DFT results

When trigonal PtPdTe3S (space group P3m1) is calculated with rVV10, the B0 is 58 GPa.
We ran GGA-PBEsol on monoclinic Ba4Sr2Te5S (space group Cm) and found that its B0 is 35 GPa.